Simulation summary

compound & case & functional & avg. d(La–O_phosphoryl) [Å] & d_avg(La–OH₂) [Å] & H-bond count with outer waters (solute as donor) & no. of H-bonds accepted from outer H₂O \\
\hline
aqueous species La(H2PO4)2(H2O)6⁺ & square antiprismatic, singlet, ligand bound by 2 phosphoryl O, protonated at phosphoryl O ×4; ligand, in any protonation state: phosphate & B3LYP-D4/C-PCM with 12 explicit outer waters & 2.498 & 2.663 & 11 & 8 \\